Formula  Symmetry  System  Theory  Remark  Result
IrSbS4  C2/m  n-type carriers  r2SCAN + SOC  The undoped crystal's own electrons and holes change the coefficient by 10 μV/K or more up to 10¹⁸ per cm³ at 900 K, and the second set's often at heavier doping and lower temperature too. Those values hang on the gap, and on giving electrons and holes the same relaxation time. r2SCAN usually makes a gap too narrow. HSE06 gives these bands a gap of 1.78 eV  Seebeck coefficient at 900 K (doping 1e+18 per cm³) -612 μV/K; Seebeck coefficient at 900 K (doping 1e+19 per cm³) -554 μV/K; Seebeck coefficient at 900 K (doping 1e+20 per cm³) -360 μV/K; Seebeck coefficient at 900 K (doping 1e+21 per cm³) -179 μV/K
MgSrGe2O6  C2/c  -  r2SCAN  -  electronic permittivity 3.17; ionic permittivity 6.21; refractive index 1.78; birefringence 0.031; reflectance below the gap 0.079; electronic polarisability 12.5 Å³ per formula unit
ordered AgBSe0.5S1.5  C2  n-type carriers  r2SCAN + SOC  -  highest power factor over relaxation time (300 K) 5.8 ×10¹⁰ W/(m K² s); highest power factor over relaxation time (600 K) 22 ×10¹⁰ W/(m K² s); highest power factor over relaxation time (900 K) 38 ×10¹⁰ W/(m K² s)
CoZnON  P4/nmm  -  r2SCAN  -  calculated band gap 0.79 eV
TaOI2  C2/m  absolute temperature 300 K  r2SCAN+rVV10  -  cubic forces at classical thermal displacements percent of harmonic 17; four phonon percent of heat carrying phonons scattering 12; tunnelling percent of conductivity 1
ZnMg2F6  Pnnm  -  r2SCAN  -  mean phonon frequency (Mg) 339 cm-1; mean phonon frequency (Zn) 193 cm-1; mean phonon frequency (F) 308 cm-1
Au2SrGeSe2S2  C2  -  r2SCAN+rVV10  without LO-TO splitting  highest zone-center phonon frequency 361 cm-1
BiInPd2Zr2  I-42d  n-type carriers  HSE06 + SOC  -  highest power factor over relaxation time (300 K) 13 ×10¹⁰ W/(m K² s); highest power factor over relaxation time (600 K) 31 ×10¹⁰ W/(m K² s); highest power factor over relaxation time (900 K) 50 ×10¹⁰ W/(m K² s)